sperrylite (As2Pt) by HSE06 -> computed energy gap 0.70 eV [expt.: band gap = 0.5 eV (polycrystal, thermal gap, approximate, sintered sample, resistivity vs temperature)]
In2O6Te (P4_2/mnm, no. 136) by r2SCAN -> computed energy gap 1.36 eV